{"formula": "2H-molybdenum(IV) selenide", "sg": "P63/mmc", "case": "Ba_Mo center", "xc": "DD-RSH-CAM", "distance from the Ba atom to its nearest neighbour, Se (charge +1) [Å]": 2.81, "displacement of the Ba atom from the lattice site (charge +1) [Å]": 0.69, "distance from the Ba atom to its nearest neighbour, Se (charge 0) [Å]": 2.83, "displacement of the Ba atom from the lattice site (charge 0) [Å]": 0.53, "distance from the Ba atom to its nearest neighbour, Se (charge -1) [Å]": 2.85, "displacement of the Ba atom from the lattice site (charge -1) [Å]": 0.33}